Computed values

| compound | case | theory | remark | E_FS − E(site⁰) − E(H2, gas) [eV] |
|---|---|---|---|---|
| an O vacancy near the interface of amorphous Y2O3 on amorphous SiO2 | 1.3 Å into the amorphous Y2O3 from interface 1, total charge 0, reaction: among the atoms of the O vacancy + H2, a step that breaks Y-O, Y-H, Y-O and Y-H and forms Y-H, Y-O, Y-H and Y-H | HSE | one path at one site in one model; an end point may not be fully relaxed; the path dips below its end; not checked against measurements | -1.76 |